Calculated properties

Pr(CN₂)F (Cmcm, #63)
functional: r2SCAN+rVV10
remark: 4f levels left out
calculated bandgap: 3.19 eV

Ca₄MnO₅ (C2/m, #12)
functional: r2SCAN+U
maximum atomic magnetic moment μ_max: 4.35 μB
μ_0M: 0.00 T
magnetic energy difference ΔE = E_other − E_FM (lowest-energy other order): -2 meV per magnetic atom

Cd5OS4 (I-4m2)
functional: HSE06
calculated smallest direct band-gap energy E_g,dir: 1.74 eV

Mn₁₅Ni₁₆Sn(110) (Fm3̄m, #225)
functional: r2SCAN
E_surf: 1.88 J m⁻²

La₃YO₆ (R3̄, #148)
functional: HSE06
calculated smallest direct band-gap energy E_g,dir: 5.39 eV
calculated band gap including spin-orbit coupling: 5.37 eV

scheelite strontium tungstate(001) (I4₁/a, #88)
functional: HSE06, as a correction to r2SCAN+rVV10
HSE06 ionization potential: 8.34 eV
HSE06 electron affinity of the most stable surface: 2.28 eV

RaMo(PO4)2 (P-1)
functional: r2SCAN+U
maximum atomic magnetic moment μ_max: 1.11 μB
μ_0M: 0.00 T
magnetic energy difference ΔE = E_other − E_FM (lowest-energy other order): -3 meV per magnetic atom

Y₂ZrO₅ (Pnma, #62)
functional: the study of doping limits (r2SCAN, against HSE06's band edges)
n-type pinning energy below the CBM: 0.82 eV
p-type Fermi level limit above E_v: 1.59 eV